DFT-r2SCAN gives a Ga atom (bonded to 5 O; 2.90 Å from the defect) at interstitial H (charge -1; as a hydroxyl; nearest metals Zn at 2.3 Å, In at 2.5 Å, Zn at 2.6 Å, In at 2.8 Å and In at 2.8 Å) in amorphous In-Ga-Zn-O (In:Ga:Zn = 2:1:3) (remark: not checked against measurements; a learned potential made the glass; it may ionize in a larger cell; metals trap two of the electrons, and in HSE06 such forms are almost never as stable as charge +1; without the cell's charged background, about 0.2 eV higher per unit of positive charge; with the core hole its sign may differ) an initial-state Ga 1s core-level shift (CLS) from the mean Ga binding energy in the defect-free film of 0.16 eV and an initial-state chemical shift of the Ga 1s XPS binding energy from the same atom's defect-free value of 0.09 eV.
DFT-r2SCAN predicts that an In atom (bonded to 6 O; 3.93 Å from the defect) at an O vacancy holding one H (charge -1; as H on metal; the missing O was bonded to 2 Ga and 1 Zn; nearest metals Ga at 1.5 Å, Ga at 1.5 Å, Zn at 2.1 Å, Zn at 3.5 Å and Zn at 3.6 Å) in amorphous In-Ga-Zn-O (In:Ga:Zn = 1:4:1) (remark: not checked against measurements; a learned potential made the glass; metals trap two of the electrons, and in HSE06 such forms are almost never as stable as charge +1; without the cell's charged background, about 0.2 eV higher per unit of positive charge; with the core hole its sign may differ) has an initial-state In 1s core-level shift (CLS) from the mean In binding energy in the defect-free film of -0.42 eV and an initial-state chemical shift of the In 1s XPS binding energy from the same atom's defect-free value of 0.01 eV.
DFT-r2SCAN predicts that an O atom (bonded to 1 Ga and 2 Zn; 3.48 Å from the defect) at an O vacancy holding one H (charge +1; as H on metal; the missing O was bonded to 2 Ga and 2 Zn; nearest metals Ga at 2.2 Å, Zn at 2.4 Å, Ga at 2.4 Å, Zn at 2.6 Å and Ga at 3.5 Å) in amorphous Ga-Zn oxide (Ga:Zn = 2:1) (remark: not checked against measurements; a learned potential made the glass; without the cell's charged background, about 0.2 eV higher per unit of positive charge; with the core hole its sign may differ) has an initial-state O 1s core-level shift (CLS) from the mean O binding energy in the defect-free film of -0.56 eV and an initial-state chemical shift of the O 1s XPS binding energy from the same atom's defect-free value of -0.25 eV.
PW6B95-D3(BJ)//ωB97X-D3(BJ) predicts that the gas-phase silylation MoO2(acac)2 + SiHCl3 → MoO2(SiCl3)(acac) + Hacac (Hacac: acetylacetone (enol), acac: acetylacetonate) (remark: not checked against measurements; a species has a lower, rearranged form) has a molar reaction enthalpy ΔrH at T = 298 K of 77.3 kJ mol⁻¹.
HISS predicts that an O vacancy with added H near the interface of amorphous Hf0.5Zr0.5O2 on amorphous SiO2 (0.3 Å into the amorphous Hf0.5Zr0.5O2 from interface 1) (remark: one site in one model; includes a wider rearrangement of the stack; its depth differs with its charge; the same calculation in HSE06 missed its lab check) has an E(+1/-1) − EV, with EV of amorphous Hf0.5Zr0.5O2 of 4.59 eV.
optB86b-vdW on r2SCAN geometries gives Os migration by the interstitial mechanism in Ti5Si3 in P63/mcm (remark: not checked against measurements; a lower, disordered structure isn't counted) a migration barrier Em (∥ [001]) of 0.07 eV, a barrier to long-range 3D migration of 2.92 eV and a formation energy of the highest transition state for Os migration, referenced to bulk Os of 1.74 eV.
r2SCAN+rVV10 on rev-vdW-DF2 geometries gives an ordered monolayer of the alkyne C12H5F17 (R-C≡CH → RCC* + ½ H2, R = 1H,1H,2H,2H-perfluorodecyl) on (111) face of bare silver (packing density 2.32 molecules/nm², 1 per supercell) (remark: this kind of calculation missed its lab check; such changes were mostly too negative) a work-function modification Δϕ due to the coating of 0.06 eV.
B3LYP-D4/C-PCM with no outer waters predicts that [Au(C3H4N2)2]⁺(aq) (linear, singlet, ligand bound by 2 ring N, protonated at ring N ×2; ligand, in any protonation state: pyrazole) has a maximum harmonic frequency ω_max of 3598 cm^-1.
PBEsol (partly with r2SCAN force constants) + T-matrix and Boltzmann transport predicts that a La dopant on a Ga site (La_Ga) in hexagonal GaN (charge state +1, 1 unpaired electron, free-carrier scattering neglected, defect concentration 1×10²⁰ cm⁻³, directionally averaged) (remark: the same calculation in r2SCAN missed its lab check on dopants that give free carriers; the defect's scattering is probably a little low; leaves out scattering by the defect's spin or reorientation; rough, as its electronic state depends on the k-points; sensitive to a small gap between the defect's levels) has a lattice thermal conductivity reduction at 300 K of 68 % and an added lattice thermal resistivity Δ(1/κL) at 300 K of 9.5 m K/kW.
DD-PBE0 on HSE06 geometries predicts that the H-Al pair (H_i–Al_Si) in zircon-type ZrSiO4 (spin-1/2 center with charge +1 and roughly C1 symmetry) has a N↑ − N↓ summed over all Al atoms of 0.00 electrons, a N↑ − N↓ summed over all H atoms of 0.00 electrons, a N↑ − N↓ summed over all O atoms of 1.03 electrons, a N↑ − N↓ summed over all Si atoms of 0.00 electrons and a N↑ − N↓ summed over all Zr atoms of -0.02 electrons.
rev-vdW-DF2//r2SCAN+rVV10 predicts that the removal of one surface atom as Si(g) on bare 4H-SiC(11-20) (1.07 nm² cell) (remark: not checked against measurements; an upper bound) has a removal energy of the most easily removed site found, with surface species providing any ligands of 6.78 eV.
r2SCAN ΔSCF predicts that an O atom (neighbours In at 2.09 Å (which has 5 O), In at 2.10 Å (5 O), In at 2.23 Å (6 O); 2.7 Å from the defect) at an O vacancy holding one H (charge +1; as H on metal; the missing O was bonded to 2 In and 1 Ga; nearest metals Ga at 2.0 Å, In at 2.1 Å, In at 2.2 Å, In at 3.4 Å and In at 3.6 Å) in amorphous In-Ga oxide (In:Ga = 2:1) (remark: not checked against measurements; a learned potential made the glass; includes a lasting rearrangement of the glass; without the cell's charged background, about 0.2 eV higher per unit of positive charge) has an O 1s BE shift vs. mean O BE of the defect-free film of -0.25 eV.
LAK with a full core hole on r2SCAN geometries gives an O atom (neighbours Ga at 1.84 Å (which has 4 O), Ga at 1.84 Å (4 O), Ga at 1.89 Å (5 O)) in a-InGaO (In:Ga = 1:2) (defect-free quenched configuration #3, spectral broadening 1 eV, measured ZnO peak used as the energy calibration standard) (remark: such values missed their lab check; a learned potential made the glass) a X-ray absorption onset E_onset at the O K edge (0.25 Mb criterion) of 533.37 eV, a centre of gravity of the oxygen K-edge X-ray absorption spectrum over 528–548 eV of 538.85 eV, an energy of the 1st of 2 peaks in the oxygen K-edge X-ray absorption spectrum of 535.8 eV and an energy of the 2nd of 2 maxima in the oxygen K-edge X-ray absorption spectrum of 545.8 eV.
DFT-PBEsol gives t-HfO2 (space group P42/nmc) with 6.25% of the anion sites occupied by S (Hf32O60S4 supercell, cell shape and volume relaxed to zero stress) (remark: not checked against measurements; the tetragonal cell is distorted, and is tetragonal only on average) a direction-averaged optical permittivity of 5.47.
r2SCAN on HSE06 geometries gives the Si-As pair (Si_Ge–As_Ge) in rutile GeO2 in P42/mnm (charge 0, spin 1/2, about C2v symmetry, nucleus: O with 2 Ge at 1.87 to 1.90 Å and 1 As at 1.95 Å, 1.95 Å from the atom with the most spin, mean of 2 alike) (remark: this charge is never the stable one; in a test radical the isotropic part was over 25% off the all-electron value) an isotropic ¹⁷O hyperfine constant A_iso of -105 MHz and a ¹⁷O anisotropic HFCC A_aniso (A∥ = A_iso + 2A_aniso) of -14.8 MHz.
CCSD(T)//ωB97X-D3(BJ) gives the gas-phase ion-pair formation e⁻ + Nb(OEt)2 → Nb(OEt)⁺ + OEt⁻ + e⁻ (remark: not checked against measurements) a thermodynamic energy threshold E_thr at 0 K of 9.67 eV.